Simulation summary

HLE17 gives a (100) film of Pt2Al (about 11 Å thick, with Au for the outermost Pt) a work function of 5.2 eV.
LDA predicts that cubic CuAlGe (space group F-43m) (remark: doubtful: it includes the strain energy of another functional's geometry) has a formation energy of -0.1 eV/atom.
r2SCAN+SOC gives L10 MnAl a density of states within about 0.4 eV of the Fermi level of 0.524 states/eV per atom, a largest spin moment on one atom of 2.797 μB and a largest orbital moment on one atom, in size of 0.014 μB. Measurements on MnAl (τ, P4/mmm) find an ordered moment of 1.94 μB (for Mn).
vdW-DF gives tetragonal LaAlO3 (space group I4/mcm) a calculated widest gap near the Fermi level of 3.753 eV and a calculated gap between filled and empty levels of 3.753 eV. When LaAlO3 (perovskite, R-3c) is measured, the band gap is 5.6 eV.
vdW-DF3-opt2 gives cubic Ti3Ga (space group Pm-3n) a density of states within about 0.4 eV of the Fermi level of 1.338 states/eV per atom.
vdW-DF2 predicts that tetragonal BaWFeP2 (space group I-4m2) has a formation energy of -0.6 eV/atom.
GGA-PBEsol gives orthorhombic Y3GeTe2 (space group Immm) a lowest optical phonon at the zone centre (negative if imaginary) of 62.39 cm⁻¹.
SOGGA gives a neutral missing Ti atom (site 2 of 3) in monoclinic Rb2Ti6O13 (space group C2/m) (42-atom simulation cell) a calculated widest gap near the Fermi level of 1.570 eV and a calculated gap between filled and empty levels of 0.407 eV.
PBEsol+DMFT predicts that a neutral missing Si atom in cubic CoAlSi (space group F-43m) (24-atom simulation cell) has a largest lasting moment of a d shell in the paramagnet of 0.128 μB and a largest instantaneous moment of a d shell of 1.306 μB.
r²SCAN predicts that the (100) surface of In3Al2P2As3 (space group Imm2) (8.2 Å film) has a surface energy of 0.7 J/m2.
optB88-vdW predicts that the (10-11) face of rhombohedral PtCu6 (space group R-3m) (6.9 Å thick film) has a work function of 4.7 eV.
r2SCAN+SOC gives the (010) face of orthorhombic Sc6Au5Ga (space group Cmmm) (7.1 Å thick film) a calculated band gap of 0.0 eV.
LDA predicts that tetragonal Sc5Te4 (space group I4/m) has a density of states within about 0.4 eV of the Fermi level of 1.100 states/eV per atom.
HSE gives a Si-on-In substitution (site 1 of 3) in monoclinic ScInN2 (space group Pm) (1/6 substitution) a calculated widest gap near the Fermi level of 2.259 eV and a calculated gap between filled and empty levels of 0.000 eV.
DSH predicts that an Au-on-Mg substitution in trigonal MgZn5SeTe5 (space group P3m1) (1/4 substitution) (remark: doubtful) has a net spin moment of the cell of 0.500 μB and a largest spin moment on one atom of 0.040 μB.
PBEsol+DMFT gives Zr2MnRh (space group P4/mmm) a largest lasting moment of a d shell in the paramagnet of 0.110 μB, a largest instantaneous moment of a d shell of 1.792 μB and a mass enhancement of the quasiparticles of 1.141.
rev-vdW-DF2 predicts that a neutral C interstitial in Sc4PdGa3 (space group Pmm2) (32-atom cell, from the pure elements) (remark: doubtful: it includes the strain energy of another functional's geometry) has a formation energy of -0.1 eV.
HSE12 predicts that Co substituting for Mn (site 1 of 2) in WMn2 (space group P63/mmc) (12.5% Co) has a density of states within about 0.4 eV of the Fermi level of 0.537 states/eV per atom.
r2SCAN+rVV10 predicts that the (100) face of tetragonal Cd4SnSe5 (space group I4/mmm) (4.0 Å thick film) has an ionization energy of 5.4 eV.
HSE gives a neutral missing Ba atom in orthorhombic BaCaZnSe3 (space group Cmcm) (36-atom simulation cell) (remark: doubtful: the run may have ended in a false, metastable or unconverged electronic or spin state) a calculated widest gap near the Fermi level of 2.685 eV.
r²SCAN gives a neutral missing O atom (site 3 of 3) in monoclinic Sr3IrO6 (space group P21/c) (40-atom simulation cell) (remark: not the ground state) a net spin moment of the cell of 10 μB and a largest spin moment on one atom of 1.338 μB.
PET-OMat-S (machine-learned potential) gives Sn substituting for Sb (3-fold site) in YSb4Te7 (space group P-3m1) (1 in 12) (remark: doubtful: it includes the strain energy of another functional's geometry) a substitution energy of -1.1 eV.
r²SCAN gives Mg2Sc2Cu (space group I4/mmm) a lattice constant a of 3.278 Å, a lattice constant c of 19.24 Å, a density of 3.246 g/cm³, a mean distance to the nearest neighbour of 2.905 Å and a shortest distance between two atoms of 2.789 Å.
BEEF-vdW gives the (100) face of tetragonal MgHg4Se5 (space group I-4m2) (4.3 Å thick film) an electron affinity of 4.5 eV.